DFT results

We ran r²SCAN+rVV10 on Cs5BC5 (C2221) and found that its formation enthalpy is -0.06 eV per atom.
We ran r²SCAN+U on TiV19O20 (P-1) and found that its average volume per atom is 10.2 Å³/atom.
When rhombohedral Bi16Te23 (#160) is calculated with r²SCAN+rVV10, the magnetic moment per atom is 0.00 Bohr magnetons per atom.
When orthorhombic GeSi2 (#74) is calculated with r2SCAN, the modulus of rigidity (G) is 65 GPa and the elastic modulus is 156 GPa.
We ran r2SCAN on a monoclinic AuVO4(11-2) slab (#15) and found that its surface energy γ is 0.50 J m⁻².
We ran r2SCAN on a tetragonal Ho3Pt2(101) slab (#127) and found that its vacuum work function is 3.07 eV.
When CsCuS (Cmcm) is calculated with rev-vdW-DF2, the magnetic moment per atom is 0.00 Bohr magnetons per atom.
We ran r2SCAN on a rhombohedral Ca2Pd3Ag14(11-20) slab (#166) and found that its surface energy γ is 0.97 J m⁻².
When La2SnO5 (Pnma) is calculated with HSE06, the calculated direct gap Eg^dir is 4.70 eV, the calculated electronic band gap Eg with SOC included is 4.61 eV, the D_calc is 6.08 g/cc and the E_compound − E_competing phases is 34 meV per atom.
We ran r2SCAN on trigonal KLiMg11O10F4 (#164) and found that its STH binding energy is 0.76 eV and its self-trapped hole level depth is 2.15 eV.
We ran r²SCAN+U on triclinic Mg3Ge2Nb2O12 (#2) and found that its D_calc is 4.52 g/cc.
We ran r²SCAN+U on orthorhombic LiMg2Al2VO8 (#44) and found that its magnetic moment per atom is 0.00 Bohr magnetons per atom.
We ran derived from a search for surface states (r²SCAN+rVV10) on monoclinic Al3AsS3 (#7) and found that its surface band gap as a percentage of the bulk gap at the semi-local level is 94 %.
We ran r2SCAN on the (210) surface of LaF3 (Pnma) and found that its surface energy γ is 0.70 J m⁻².
We ran HSE06 on hexagonal RbNbS2 (#194) and found that its calculated direct gap Eg^dir is 1.52 eV and its calculated electronic band gap Eg with SOC included is 1.15 eV.
We ran r2SCAN on Ni2Pt7 (P-31m) and found that its average volume per atom is 14.6 Å³/atom.
We ran r2SCAN on tetragonal Ta5Ge4 (#87) and found that its magnetic moment per atom is 0.00 Bohr magnetons per atom.
We ran r²SCAN+rVV10 on a tetragonal MgScInS4(001) slab (#115) (remark: may be polar) and found that its surface energy γ is 0.83 J m⁻².
When an orthorhombic Nb12Si11B(001) slab (#38) is calculated with r2SCAN, the surface energy γ is 1.79 J m⁻².
We ran r²SCAN+rVV10 on trigonal Bi2Ge2S5 (#164) and found that its D_calc is 5.75 g/cc, its E_compound − E_competing phases is 85 meV per atom and its atomization energy per atom is 3.48 eV per atom.
When hexagonal VRu3Ir2 (#189) is calculated with PBEsol, the square-wire resistivity ρ (w = 8 nm, T = 300 K) is 25.2 uOhm cm.
We ran HSE06 on monoclinic Bi2MgPtO6 (#14) and found that its average volume per atom is 12.6 Å³/atom.
When Si7C3O2N4 (Cmc21) is calculated with r2SCAN, the bulk modulus B0 is 154 GPa.
When a tetragonal Rh2TlAl(001) slab (#123) is calculated with r2SCAN, the vacuum work function is 3.92 eV.
We ran r2SCAN on orthorhombic LuB2C2 (#55) and found that its formation enthalpy is -0.51 eV per atom.
When monoclinic ordered Cd0.5Zn0.5SiP2 (#7) is calculated with r2SCAN, the bulk modulus B0 is 87 GPa.
When CdIn2Te4 (P-42m) is calculated with r²SCAN+rVV10, the bulk modulus B0 is 31 GPa.
We ran r2SCAN on orthorhombic ThCoGe2 (#63) (remark: the magnetic order is undecided) and found that its magnetic moment per atom is 0.22 Bohr magnetons per atom.
When interstitial H (H_{i}) in wurtzite boron phosphide is calculated with the study of a defect in HSE06 (with r²SCAN's lattice and size correction), the formation energy of interstitial H⁺ at the valence band maximum (HSE06, relative to H2 gas) is 2.74 eV.
We ran r2SCAN on orthorhombic magnesium sulfate (#62) and found that its calculated energy band gap is 6.64 eV.
When RbSrAu3 (Cmcm) is calculated with r2SCAN, the formation enthalpy is -0.56 eV per atom.
When trigonal Cs3HfMo2(SO4)6 (#143) is calculated with r²SCAN+U, the formation enthalpy is -1.96 eV per atom.